crystal & space group & case & functional & remark & result \\
\hline
ordered SnS$_{0.25}$Se$_{0.5}$Te$_{0.25}$ & Pmm2, orthorhombic & -2% biaxial strain in the (001) plane & DFT-PBEsol & - & lattice parameter along the a axis 4.125 Å; cell parameter along the b axis 5.888 Å; length of lattice vector c 8.617 Å; volumetric mass density 6.287 g cm⁻³; average nearest-neighbor distance 2.873 Å; shortest bond length from Sn to its first coordination sphere 2.774 Å \\
Pb$_3$C$_2$Ge & P3m1, trigonal & at 2 GPa & DFT (LDA) & - & ΔV/V$_0$ -3.241 % \\
Fe$_3$RhCo$_2$ & Pmma, orthorhombic & - & DFT-PBE & - & distance from Co to its farthest first-shell neighbor 2.943 Å \\
ordered InTe$_{0.5}$Se$_{0.25}$S$_{0.25}$ & P3m1, trigonal & P3m1 order with 12% unlike pairs & MACE-MPA-0+D3(BJ) (machine-learned potential) & - & E$_{form}$ -0.38 eV/atom \\
ordered GaP$_{0.5}$Sb$_{0.5}$ & P3m1, trigonal & - & revTPSS & - & density of states N(E) averaged over approximately E$_F$ ± 0.2 eV 0.041 states/eV per atom \\
ordered Zr$_{0.5}$Hf$_{0.5}$N & P4/mmm, tetragonal & - & DFT (r2SCAN) & - & density of states N(E) averaged over approximately E$_F$ ± 0.2 eV 0.303 states/eV per atom; mean carrier speed at the Fermi energy 10.29 10⁵ m/s \\
SbGaP2 & P-4m2 & - & DFT-PBE & - & V/N 25.5 Å³ per atom \\
Ca$_2$ScVO$_6$ & I4/m, tetragonal & - & DFT-PBEsol & - & calculated minimum vertical band gap 1.635 eV \\
BaK2S2 & P-3m1 & - & DFT (LDA) & - & minimum optical phonon frequency ω$_{min}$ at the Γ point (imaginary modes negative) 93.53 cm^-1 \\
ordered Cd$_{0.25}$Zn$_{0.75}$O & Cm, monoclinic & - & SevenNet-0 (machine-learned potential) & - & minimum optical phonon frequency ω$_{min}$ at the Γ point (imaginary modes negative) 67.31 cm^-1 \\
ordered Ta$_{0.2}$Nb$_{0.8}$N & R$\bar{3}$m, rhombohedral & at 12 GPa & TPSS & doubtful & density of states N(E) averaged over approximately E$_F$ ± 0.2 eV 0.399 states/eV per atom \\
Sc3Y2N5 & I4/mmm & - & DFT-PBEsol & - & E$_{form}$ -1.93 eV/atom \\
CdZnCl4 & - & sheet & PW91 & - & calculated minimum vertical band gap 3.990 eV \\
Hf$_2$CoCu & P4/mmm, tetragonal & on the lattice of Ti2CoCu & DFT-PBEsol & - & magnetic moment 0.00 μB per atom \\
AlGaB2N4 & Amm2 & +2% uniaxial strain along [001], other dimensions held & DFT (r2SCAN) & - & calculated energy band gap 3.54 eV \\
HfZr3O8 & Pmmm & - & LAK & doubtful: it includes the strain energy of another functional's geometry & E$_{form}$ -3.82 eV/atom \\